Computed values

* AlSb2S2Br5 [P-1]: r²SCAN+D4 density 3.65 g/cm^3, energy relative to competing phases 34 meV atom⁻¹